With LDA, we obtain for a (001) slab of Y₂RhAl₄Ge₂ [I4/mmm, #139] (9.8-Å-thick slab) a WF of 3.00 eV.

Calculations on a (100) slab of FeCoNi₃ [I4mm, #107] (4.9-Å-thick slab) with r2SCAN yield a WF of 4.38 eV.

Calculations on a (10-10) slab of ScTi₂Zn₆ [P6/mmm, #191] (6.4-Å-thick slab) with r2SCAN yield a WF of 4.61 eV.

With r2SCAN, we obtain for the (101) surface of CaLaCo4P4 [P4/mmm] (7.1 Å film) a WF of 4.34 eV.

With r²SCAN+D3(BJ), we obtain for a (010) slab of La₈AuZn₂ [C2/m, #12] (7.8-Å-thick slab) a WF of 3.04 eV.

With HSEsol, we obtain for the (100) surface of BaMg2AuSi [I4mm] (6.8 Å film) a WF of 3.51 eV.

Calculations on a (010) slab of HfNb₂Sn [P2₁/m, #11] (7.2-Å-thick slab) with HSE06 yield a WF of 3.81 eV.

With PBEsol, we obtain for the (111) surface of Rb2TaCl6 [Fm-3m] (23.0 Å film) a WF of 3.40 eV.

Calculations on the (010) surface of ZrRhAs [Pnma] (5.9 Å film) with HSE06 yield a WF of 4.15 eV.

With r2SCAN, we obtain for a (100) slab of Pu₂Pt₂In [P4/mbm, #127] (3.8-Å-thick slab) (remark: not the ground state) a WF of 2.70 eV.

Calculations on a (100) slab of Mg₄Sn₃ [Immm, #71] (8.1-Å-thick slab) with LDA yield a WF of 3.79 eV.

With PBEsol, we obtain for the (010) surface of SmOF [Pnma] (5.6 Å film) a WF of 3.82 eV.

With HSE06, we obtain for a (001) slab of Rh₂Ni₃ [Immm, #71] (6.4-Å-thick slab) a WF of 4.30 eV.

With HSE06, we obtain for a (11-20) slab of SrAuAg [P-6m2, #187] (7.1-Å-thick slab) (remark: doubtful) a WF of 3.37 eV.

Calculations on a (010) film of Hf₂NiGeSi (thickness t ≈ 8 Å (ordered-cell indices), Pd substitution at the outermost Ge sites) with r2SCAN yield a WF of 4.26 eV.

Calculations on a (001) film of La4GeSb (about 9 Å thick (on the ordered crystal's own axes), with As for the outermost Sb) with PBEsol yield a WF of 3.28 eV.

With r2SCAN, we obtain for a (111) film of YbSn₃ (~11 Å thick) a WF of 3.85 eV.

With r2SCAN, we obtain for a (010) slab of Mg₂Pd₃Zn₄ [C2/m, #12] (7.8-Å-thick slab) a WF of 4.07 eV.

With r2SCAN, we obtain for a (110) slab of Ru₄RhPt₃ [P4mm, #99] (5.7-Å-thick slab) a WF of 5.11 eV.

Calculations on a (001) slab of MgRhIn₂ [Cmcm, #63] (16.8-Å-thick slab) with HSE06 yield a WF of 3.85 eV.

Calculations on the (100) surface of SrPdSi3 [I4mm] (6.4 Å film) with r²SCAN+SOC yield a WF of 3.82 eV.

Calculations on Sn_Nb in a sheet of PdNb₂Te₆ (on 1 of 6 sublattice sites) with r²SCAN+SOC (remark: doubtful) yield a WF of 4.84 eV.

Calculations on a (001) slab of Ni₈ZnSi₂ [Immm, #71] (10.6-Å-thick slab) with LDA yield a WF of 5.15 eV.

With PBEsol, we obtain for the (101) surface of Ru2Co2CuAl5 [P4/mmm] (11.6 Å film) a WF of 4.12 eV.

With r²SCAN+D3(BJ)-ATM, we obtain for a (110) slab of Ba₂AuCu [Amm2, #38] (9.7-Å-thick slab) a WF of 2.36 eV.

With r2SCAN, we obtain for a (11-20) slab of NbTi₂SiC₄ [P3m1, #156] (8.1-Å-thick slab) a WF of 3.49 eV.

With HSE06, we obtain for a (110) slab of HfPdCu [P4/mmm, #123] (4.7-Å-thick slab) a WF of 4.01 eV.

Calculations on a (110) slab of Y₂PdAg [P4/mmm, #123] (19.8-Å-thick slab) with r2SCAN yield a WF of 3.23 eV.

With HSE06, we obtain for a (11-20) slab of Ir₃Co [P-6m2, #187] (4.0-Å-thick slab) (remark: doubtful) a WF of 4.75 eV.

Calculations on a (100) film of LuZnSn₂ (~8 Å thick) with PBEsol yield a WF of 3.97 eV.

Calculations on neutral Se_Ga in a sheet of GaSe (36-atom simulation cell) with PBEsol (remark: doubtful) yield a WF of 5.02 eV.

With rev-vdW-DF2, we obtain for a (110) slab of MgW₄Ir₅ [P4/mmm, #123] (5.9-Å-thick slab) a WF of 4.95 eV.